DFT results

| crystal | system | theory | μ_after − μ_before for the surface in this step (per cell, outward component, without any gaseous product) [e Å] |
|---|---|---|---|
| chlorine-covered (111) surface of silicon | reaction PH3(g) + Cl* → PH2* + HCl(g) (exchange with a surface group; the two bonds swap partners) at a surface Si atom, cell area 1.15 nm² | r2SCAN+rVV10 | 0.09 |